r2SCAN on r2SCAN+rVV10 geometries run on HfO2(-111) (monoclinic, hydroxylated, 2.3 terminal OH nm⁻² + 2.3 bridging OH nm⁻²), Hf atom (in C3H9HfO3; bonded to 3 O, and to 2 O of the surface) of the adsorbed product of the step O-H* + Hf(OMe)4 → O-Hf(OMe)3* + MeOH, at a coverage of 0.76/nm² (remark: the product may have lower forms) finished: Bader charge on Hf in the ground state = 2.56 e, Q_Bader of Hf (final state, incl. core-hole charge) = 2.69 e, Bader electrons gained by the adsorbate upon core-hole creation (overestimates the charge transfer) = 0.42